BaSrTi₂O₆ in Fm-3m by PBE → mean electronic dielectric constant ε∞ 6.562, static refractive index n(0) averaged over directions 2.562, double refraction (ne − no) 0.000; vs expt.: Ba0.5Sr0.5TiO3 (alloy, Pm-3m): electronic permittivity = 5.72 (298 K, square of refractive index, film deposited at 40% OMR, refractive index squared), refractive index = 2.45 (film, at 470 nm, 298 K)
ScGaY2N4 in Pm by r2SCAN+D3(BJ) → mean electronic dielectric constant ε∞ 6.306, static refractive index n(0) averaged over directions 2.511
LiAgF2 in I-42d by PBE → mean electronic dielectric constant ε∞ 2.789, static refractive index n(0) averaged over directions 1.670
hexagonal CdS by PBEsol (remark: doubtful) → mean electronic dielectric constant ε∞ 6.293, static refractive index n(0) averaged over directions 2.509; vs expt.: electronic permittivity = 5.24, refractive index = 2.506 (greenockite, at 589 nm, anisotropic crystal)
ordered In₀.₅Ga₁.₅O₃ in R3 by PBEsol → mean electronic dielectric constant ε∞ 4.588, static refractive index n(0) averaged over directions 2.142, double refraction (ne − no) -0.037
B6P5N in P31m by PBEsol (remark: doubtful) → mean electronic dielectric constant ε∞ 9.106, static refractive index n(0) averaged over directions 3.018
Mg3ZnS3O in Amm2 by PBEsol → mean electronic dielectric constant ε∞ 5.410, static refractive index n(0) averaged over directions 2.326
InAlN2 in Pmn21 by PBEsol (remark: doubtful) → mean electronic dielectric constant ε∞ 6.253
K₂TeCl₆ in Fm-3m by PBE → mean electronic dielectric constant ε∞ 3.180
zinc-blende SnC by PBE (remark: doubtful) → mean electronic dielectric constant ε∞ 11.19, static refractive index n(0) averaged over directions 3.345
CsCl in Pm-3m by LDA → mean electronic dielectric constant ε∞ 3.164, static refractive index n(0) averaged over directions 1.779, double refraction (ne − no) 0.000; vs expt.: electronic permittivity = 2.62, refractive index = 1.62 (cubic, single crystal, at 2000 nm, 298 K)
CaMg₂AsN in C2/m by PBE (remark: doubtful) → mean electronic dielectric constant ε∞ 7.217, static refractive index n(0) averaged over directions 2.687
Ge3SnSi2N8 in Pm by PBEsol → mean electronic dielectric constant ε∞ 5.083
Sc₃InGa₂N₆ in C2/m by r2SCAN → mean electronic dielectric constant ε∞ 8.067, static refractive index n(0) averaged over directions 2.840
zinc-blende GaN in F-43m by PBEsol+D3(BJ)-ATM → mean electronic dielectric constant ε∞ 5.923; vs expt.: electronic permittivity = 5.35 (zinc blende, single crystal, 300 K)
Zr₂SnSiO₈ in I-4m2 by PBE → mean electronic dielectric constant ε∞ 4.541, static refractive index n(0) averaged over directions 2.131, double refraction (ne − no) 0.114